First-principles data

Ti3Pt2NiSi3 in P3m1, uniaxially strained by -2% along [11-20] by AK13 (remark: doubtful) -> mean electron effective mass 0.54 m_e
C3NH5Cl, free-standing 2D crystal by r2SCAN (remark: doubtful: two programs disagree under PBEsol) -> mean electron effective mass 6.85 m_e
TiO2 in I41/a, on the lattice of NbO2 by r2SCAN+D3(BJ) -> mean electron effective mass 1.29 m_e; vs observed: unstrained TiO2 (anatase, I41/amd): electron mass = 1 m_e (approximate)
sulfuryl chloride (SO2Cl2) in Fdd2 by rev-vdW-DF2 (remark: doubtful: it relaxed to a cell whose proportions differ from the given one's by over 8%) -> mean electron effective mass 1.14 m_e
Ge2H12B2N2 in P2_1/c, under 4 GPa pressure by MS-PBEl -> mean electron effective mass 0.57 m_e
2H-copper gallium oxide in P6_3/mmc by PBEsol+D3(BJ) -> mean electron effective mass 0.46 m_e
Na3Ba3P2Bi in P-62m, under 3 GPa pressure by vdW-DF3-opt2 -> mean electron effective mass 0.24 m_e
Cs2SnF2Br2Cl2 in Fmmm by r2SCAN -> mean electron effective mass 0.62 m_e